LiRhF₄ (space group Cmmm) / r²SCAN / wavenumber of the lowest-lying optical phonon at the Brillouin zone centre (negative if imaginary) 57.71 cm⁻¹
InAu₂Bi (space group Pm), pressure: 4 GPa / PBEsol / wavenumber of the lowest-lying optical phonon at the Brillouin zone centre (negative if imaginary) 30.77 cm⁻¹